[r²SCAN] C4H6N6O3 (C2/c), under biaxial strain of -2.4% in the (001) plane: hole mass (harmonic mean over directions) = 3.144 m_e
[r²SCAN] YIr2In (P63/mmc): density = 12.32 g/cm³, mean distance to the nearest neighbour = 2.688 Å, lattice constant a = 4.539 Å, lattice constant c = 8.885 Å, mean distance from the Ir site to its 11 nearest neighbours = 2.958 Å
[PET-OMat-S (machine-learned potential)] AlFe3Mo2 (P4/mmm): elastic constant C44 = 116.6 GPa, Poisson's ratio (Hill average) = 0.319, longitudinal speed of sound in a polycrystal = 5.731 km/s, transverse speed of sound in a polycrystal = 2.957 km/s, elastic Debye temperature = 420.4 K
[PET-MAD-S 1.6 (machine-learned potential)] BiIn4Sb3Sn4 (P3m1): volume = 30.1 Å³ per atom